When the initial uptake of tricarbonyl(1,3-cyclohexadiene)ruthenium after the inhibitor trimethoxy(propyl)silane (100 Pa; a full layer wherever it stays) on bare Ru(0001) versus methylated amorphous SiO2 (a model of SiOCH), with 2.8 Si-CH3 and 1.4 OH per nm² (precursor at 10 Pa) is calculated with transition-state theory on optB88-vdW//r²SCAN+rVV10 (no better than guessing on published processes) (remark: r2SCAN+rVV10 missed its lab check on sticking probabilities; first steps on ideal surfaces, not a film's selectivity; one patch of a glass that a learned potential made; the limits are for a further step that takes 1 s or no time; the slab may have a lower form; this approach missed its lab check on selectivity; uptake on Ru(0001) is rough), the lower bound on log10 of the ratio of uptake rates, Ru(0001) to SiOCH, at 150 °C is -2.9, the lower bound on log10 of the ratio of uptake rates, Ru(0001) to SiOCH, at 250 °C is -2.3, the lower bound on log10 of the ratio of uptake rates, Ru(0001) to SiOCH, at 350 °C is -1.8, the log10(uptake rate on Ru(0001) / uptake rate on SiOCH) at 150 °C, upper limit is -1.3, the log10(uptake rate on Ru(0001) / uptake rate on SiOCH) at 250 °C, upper limit is -0.4 and the log10(uptake rate on Ru(0001) / uptake rate on SiOCH) at 350 °C, upper limit is -0.4.